Zr3Fe2Au [P4/mmm]
functional: MACE-MPA-0 (machine-learned potential)
elastic stiffness c44: 24.89 GPa
VRH Poisson's ratio: 0.376
polycrystalline longitudinal sound velocity: 4.438 km/s
S-wave velocity of the polycrystalline material: 1.976 km/s
Debye temperature derived from elastic moduli: 255.8 K

LaCoPb2Si [Fmm2]
functional: MACE-MPA-0 (machine-learned potential)
elastic stiffness c44: 21.45 GPa
VRH Poisson's ratio: 0.362
polycrystalline longitudinal sound velocity: 3.379 km/s
S-wave velocity of the polycrystalline material: 1.573 km/s
Debye temperature derived from elastic moduli: 183.4 K

RhPt3Sb8 [R-3]
functional: PET-OMat-S (machine-learned potential)
elastic stiffness c44: 54.49 GPa
VRH Poisson's ratio: 0.297
polycrystalline longitudinal sound velocity: 4.170 km/s
S-wave velocity of the polycrystalline material: 2.242 km/s
Debye temperature derived from elastic moduli: 261.7 K

TiCoNiCu [P4mm]
functional: PET-OMat-S (machine-learned potential)
elastic stiffness c44: 81.24 GPa
VRH Poisson's ratio: 0.359

Ba4CaAg [P4/mmm]
functional: PET-OMAD-S (machine-learned potential)
elastic stiffness c44: 9.27 GPa
VRH Poisson's ratio: 0.240
polycrystalline longitudinal sound velocity: 2.292 km/s
S-wave velocity of the polycrystalline material: 1.340 km/s
Debye temperature derived from elastic moduli: 123.1 K

CoAl3 [P42/mnm]
functional: PET-OMat-S (machine-learned potential)
elastic stiffness c44: 81.75 GPa
VRH Poisson's ratio: 0.254
polycrystalline longitudinal sound velocity: 7.162 km/s
S-wave velocity of the polycrystalline material: 4.114 km/s
Debye temperature derived from elastic moduli: 546.9 K

LaPdMnGe2 [I-4m2]
functional: SevenNet-l3i5 (machine-learned potential)
elastic stiffness c44: 35.44 GPa
VRH Poisson's ratio: 0.341
polycrystalline longitudinal sound velocity: 3.949 km/s
S-wave velocity of the polycrystalline material: 1.940 km/s
Debye temperature derived from elastic moduli: 241.7 K

Cu5Ag4 [I4/mmm]
functional: EAM (force field)
elastic stiffness c44: 50.62 GPa
largest normal-mode wavenumber at the simulation cell's Brillouin-zone center: 195.6 1/cm
VRH Poisson's ratio: 0.376
polycrystalline longitudinal sound velocity: 4.069 km/s
S-wave velocity of the polycrystalline material: 1.817 km/s
Debye temperature derived from elastic moduli: 249.4 K

WC-type zirconium monotelluride
functional: PET-OMAD-S (machine-learned potential)
elastic stiffness c44: 103.3 GPa
VRH Poisson's ratio: 0.235
polycrystalline longitudinal sound velocity: 4.886 km/s
S-wave velocity of the polycrystalline material: 2.877 km/s
Debye temperature derived from elastic moduli: 331.9 K

Sr2MgAg [P4/mmm]
functional: PET-OMat-S (machine-learned potential)
elastic stiffness c44: 15.62 GPa
VRH Poisson's ratio: 0.296
polycrystalline longitudinal sound velocity: 3.172 km/s
S-wave velocity of the polycrystalline material: 1.706 km/s
Debye temperature derived from elastic moduli: 176.1 K

BeAg2Cl4 [I-42m]
functional: PET-OMAD-S (machine-learned potential)
elastic stiffness c44: 4.70 GPa
largest normal-mode wavenumber at the simulation cell's Brillouin-zone center: 539.5 1/cm
VRH Poisson's ratio: 0.426
polycrystalline longitudinal sound velocity: 2.609 km/s
S-wave velocity of the polycrystalline material: 0.937 km/s
Debye temperature derived from elastic moduli: 108.8 K

Ti3TaC2N2 [R-3m]
functional: SevenNet-l3i5 (machine-learned potential)
elastic stiffness c44: 178.0 GPa
VRH Poisson's ratio: 0.278
polycrystalline longitudinal sound velocity: 8.286 km/s
S-wave velocity of the polycrystalline material: 4.597 km/s
Debye temperature derived from elastic moduli: 703.3 K

Sr4Pt2Pd [R-3m]
functional: PET-OMat-S (machine-learned potential)
elastic stiffness c44: 21.48 GPa
largest normal-mode wavenumber at the simulation cell's Brillouin-zone center: 135.2 1/cm
VRH Poisson's ratio: 0.299
polycrystalline longitudinal sound velocity: 3.016 km/s
S-wave velocity of the polycrystalline material: 1.616 km/s
Debye temperature derived from elastic moduli: 174.7 K

WRu2Al [Fm-3m]
functional: PBEsol
elastic stiffness c44: 127.7 GPa
VRH Poisson's ratio: 0.404

Pt2Cu3 [P42/m]
functional: MEAM (force field)
elastic stiffness c44: 65.34 GPa
VRH Poisson's ratio: 0.373
polycrystalline longitudinal sound velocity: 4.041 km/s
S-wave velocity of the polycrystalline material: 1.819 km/s
Debye temperature derived from elastic moduli: 258.3 K

Pb4Hg4Se7S [P3m1]
functional: PET-MAD-S 1.6 (machine-learned potential)
elastic stiffness c44: 9.18 GPa
largest normal-mode wavenumber at the simulation cell's Brillouin-zone center: 219.0 1/cm
mixing energy relative to PbHgS2 and PbHgSe2 in the P3m1 structure: 5.823 meV atom⁻¹
VRH Poisson's ratio: 0.359
polycrystalline longitudinal sound velocity: 2.667 km/s
S-wave velocity of the polycrystalline material: 1.250 km/s

Ba2Sr2Bi2S [I4/mmm]
functional: PET-OMat-S (machine-learned potential)
elastic stiffness c44: 11.72 GPa
largest normal-mode wavenumber at the simulation cell's Brillouin-zone center: 302.1 1/cm
VRH Poisson's ratio: 0.247
polycrystalline longitudinal sound velocity: 3.164 km/s
S-wave velocity of the polycrystalline material: 1.835 km/s
Debye temperature derived from elastic moduli: 175.7 K

TlMnSbI6 [P312]
functional: SevenNet-0 (machine-learned potential)
elastic stiffness c44: 4.27 GPa
VRH Poisson's ratio: 0.354
polycrystalline longitudinal sound velocity: 1.928 km/s
S-wave velocity of the polycrystalline material: 0.915 km/s
Debye temperature derived from elastic moduli: 86.76 K

CsRhSe2 [R3m]
functional: MACE-MPA-0 (machine-learned potential)
elastic stiffness c44: 19.37 GPa
VRH Poisson's ratio: 0.298
polycrystalline longitudinal sound velocity: 3.696 km/s
S-wave velocity of the polycrystalline material: 1.982 km/s
Debye temperature derived from elastic moduli: 220.9 K

Zr2Ti2BiSb [I4mm]
functional: PET-MAD-S 1.6 (machine-learned potential)
elastic stiffness c44: 24.51 GPa
VRH Poisson's ratio: 0.349
polycrystalline longitudinal sound velocity: 4.275 km/s
S-wave velocity of the polycrystalline material: 2.058 km/s
Debye temperature derived from elastic moduli: 248.6 K

YNi2Ge [P6_3/mmc]
functional: MACE-MPA-0 (machine-learned potential)
elastic stiffness c44: 50.45 GPa
VRH Poisson's ratio: 0.252
polycrystalline longitudinal sound velocity: 5.060 km/s
S-wave velocity of the polycrystalline material: 2.913 km/s
Debye temperature derived from elastic moduli: 377.5 K

Ir4CuAl5 [P4/mmm]
functional: PET-MAD-S 1.6 (machine-learned potential)
elastic stiffness c44: 126.9 GPa
VRH Poisson's ratio: 0.284
polycrystalline longitudinal sound velocity: 4.992 km/s
S-wave velocity of the polycrystalline material: 2.744 km/s
Debye temperature derived from elastic moduli: 383.6 K

AmP [Fm-3m]
functional: PBEsol
elastic stiffness c44: 32.02 GPa
largest on-site spin moment: 5.737 Bohr magnetons
VRH Poisson's ratio: 0.241
polycrystalline longitudinal sound velocity: 3.884 km/s
S-wave velocity of the polycrystalline material: 2.268 km/s
Debye temperature derived from elastic moduli: 266.0 K

W2Mo5 [I4/mmm]
functional: PBEsol
elastic stiffness c44: 119.3 GPa
VRH Poisson's ratio: 0.301
polycrystalline longitudinal sound velocity: 6.016 km/s
S-wave velocity of the polycrystalline material: 3.213 km/s
Debye temperature derived from elastic moduli: 429.1 K